With PBE+D3, we obtain for spinel Si3N4 an energy relative to the P63/m structure of 81.75 meV/atom.